otherwise H-terminated Si(110), reaction B2H6(g) → BH3* + BH3(g) (dissociative adsorption) at two bonded surface atoms (bare Ge and bare Ge), 1.25 nm² supercell by RPBE//r2SCAN+rVV10 (remark: not checked against measurements) => adsorption energy before reaction, E(adsorbed) − E(separated) 0.19 eV, energy of the separated products relative to the separated reactants 1.27 eV, E_rxn at the most stable site found (separated products vs. separated reactants) 1.25 eV
wurtzite AlN with 8.33% Sc on the cation sublattice, (0001) epitaxial film, 0% biaxial strain, alloy modeled by one Al44Sc4N48 SQS by LDA (remark: not checked against measurements) => vL along c at constant D 10.26 km s⁻¹
unsupported 8-cation-layer (011) slab cleaved from ferroelectric o-Hf0.5Zr0.5O2 (Pca21), spontaneous polarization along c, Hf/Zr/Hf/Zr plane sequence, top and bottom surfaces each with 5 H2O added per 37 Å² by r2SCAN+rVV10 (remark: not checked against measurements; some molecules are loosely bound and turn easily; sensitive to the arrangement of H) => vacuum level step across the film (positive-polarization side minus negative-polarization side) -2.75 eV
PdCaSi (P21/c, monoclinic), geometry optimized at the r²SCAN level, axis convention b < a < c by PBEsol + Boltzmann transport with a constant mean free path (remark: the same calculation in r2SCAN missed its lab check; a component's sign depends on the scattering that is assumed) => orientationally averaged weak-field ordinary Hall coefficient at 295 K 0.441 ×10⁻¹⁰ m³/C
H-covered Si(001)-2×1, strained by −3.0% in its plane, reaction SiH4(g) + H* → SiH3* + H2(g) (exchange with a surface group; the molecule's Si atom gives one of its own H atoms to the leaving group, and takes the surface's) at a surface Si atom, 2.22 nm² cell by transition-state theory on ωB97M-V//r2SCAN+rVV10 (remark: not checked against measurements) => log10 of the reaction rate per free site in s⁻¹ from the gas at 1 Torr and 400 °C -11.8, log10 of the reaction rate per free site in s⁻¹ from the gas at 1 Torr and 600 °C -7.7, log10 of the reaction rate per free site in s⁻¹ from the gas at 1 Torr and 800 °C -5.1, log10 of the reaction rate per free site in s⁻¹ from the gas at 1 Torr and 1000 °C -3.3
polar orthorhombic (Pca21) HfO2 with Zr on 75% of the cation sites, with the dopants filling adjacent cation planes in turn, normal to the polar phase's a axis, stress-free, Zr24Hf8O64 cell by HSE06 => a-axis lattice constant 5.262 Å, b 5.051 Å, c-axis lattice parameter 5.078 Å
Al(C2H5)F2 adsorbed on the (100) facet of RuAl with Al as the terminating layer by detailed balance with unit sticking on r2SCAN+rVV10//rev-vdW-DF2 (remark: the same calculation in rev-vdW-DF2 missed its lab check on binding energies) => log₁₀ of the desorption rate coefficient in s⁻¹ at 200 °C -10.9, log₁₀ of the desorption rate coefficient in s⁻¹ at 300 °C -5.8, log₁₀ of the desorption rate coefficient in s⁻¹ at 400 °C -2.3
clean NiAl(110) surface, surface Al atom (bonded to 6 Ni and 4 Al, and to F of the adsorbate; 0.1 Å above the adsorbate-free surface's top heavy atom) beside intact adsorbed TiF4, at a coverage of 1.08/nm² by RPBE ΔSCF on r2SCAN+rVV10 geometries (remark: its lab check passed, but had no case like this) => Al 2p3/2 binding energy shift relative to the substrate peak 0.54 eV
hydroxylated m-ZrO2(-111), bridging OH coverage 4.5 nm⁻², reaction O-H* + MoO2Cl2 → O-MoO2Cl* + HCl, surface cell area 1.33 nm² by optB88-vdW//r2SCAN+rVV10 (remark: r2SCAN+rVV10 missed its lab check on barriers; a higher saddle may lie on the way; includes a rearrangement of the surface; the saddle covers only part of the step) => reaction barrier from the adsorbed state 0.52 eV
clean Cu(111), RuO4 adsorbed on a full inhibitor layer of 1,3-dimethylimidazol-2-ylidene (bound by IMe → C5H7N2* + ½ H2; 3.4 per nm²), surface cell area 1.48 nm² by transition-state theory on r2SCAN+rVV10 (remark: not checked against measurements; the inhibitors move aside, over an unknown barrier; with estimated vibrations) => Ea(molecular desorption, 250 °C) in the Arrhenius rate law 3.41 eV, lg(A/s⁻¹) for desorption of the undissociated molecule, T = 250 °C 17.0, 150 °C rate constant for desorption as the intact molecule, as log10(k/s⁻¹) -23.6, 250 °C rate constant for desorption as the intact molecule, as log10(k/s⁻¹) -15.8, 350 °C rate constant for desorption as the intact molecule, as log10(k/s⁻¹) -10.5
β-SnLi, r2SCAN lattice parameters and atomic positions by r²SCAN => (ρ₀λ)_a, constant mean free path 19.9 ×10⁻¹⁶ Ω m², c-axis ρ₀λ figure of merit in the constant-mean-free-path approximation 19.6 ×10⁻¹⁶ Ω m², ρ·λ (constant-MFP model, with ρ taken as 3/Tr σ) 19.8 ×10⁻¹⁶ Ω m²
the gas-phase dissociative electron attachment e⁻ + GeF2Br → GeF2⁻ + Br by ωB97M-V//ωB97X-D3(BJ) (remark: not checked against measurements) => thermochemical reaction threshold ΔE(0 K) 0.23 eV
polar tetragonal (P4mm) BaTiO3(001) slab between the (001) faces of two short-circuited silver electrodes, 17 cation planes thick, ending in BaO, fcc Ag strained to fit the film, abrupt single-domain model, at the interface that the polarization points away from by r2SCAN+rVV10 (remark: not checked against measurements) => areal density of O(film)–Ag(electrode) contacts 6.4 per nm², minimum distance between O in the film and Ag in the electrode 2.35 Å, interatomic distance averaged over O(film)···Ag(electrode) contacts 2.35 Å, areal density of Ba(film)–Ag(electrode) contacts 31.8 per nm², minimum distance between Ba in the film and Ag in the electrode 3.10 Å, interatomic distance averaged over Ba(film)···Ag(electrode) contacts 3.64 Å
bismuth iridate (Fd-3m, cubic), r2SCAN lattice parameters and atomic positions by LAK + Boltzmann transport with a constant mean free path (remark: not checked against measurements) => Δρ⊥/ρ0 (orbital, averaged over three axes, Bλ = 100 T·nm) 1.5 %, Δρ⊥/ρ0 (orbital, averaged over three axes, Bλ = 1000 T·nm) 19 %, longitudinal orbital magnetoresistance Δρ/ρ at Bℓ = 100 T nm, averaged over three axes 0.35 %, longitudinal orbital magnetoresistance Δρ/ρ at Bℓ = 1000 T nm, averaged over three axes 7.8 %
OH-terminated amorphous HfO2 (6.7 OH nm⁻²), reaction O-H* + HfCl4 → O-HfCl3* + HCl at a full inhibitor layer of butanethiol (bound by BuSH + OH* → C4H9S* + H2O; 3.3 per nm²), less one molecule per cell,, surface cell area 1.19 nm² by ωB97M-V//r2SCAN+rVV10 (remark: not checked against measurements; an unconfirmed saddle; one patch of a glass that a learned potential made) => transition-state energy relative to the separated reactants -0.89 eV, reaction barrier from the adsorbed state 0.90 eV, change in transition-state energy due to the inhibitor (inhibited − uninhibited, most favorable site on each) 0.71 eV
wurtzite AlN co-doped with Ca (8.33% of cation sites) and Si (8.33% of cation sites), (0001) epitaxial film, +2% biaxial strain, alloy modeled by one Al40Ca4Si4N48 SQS by r2SCAN+rVV10 (remark: not checked against measurements) => static k value perpendicular to the c-axis at fixed strain 8.83, c-axis static dielectric constant, strain-clamped 10.30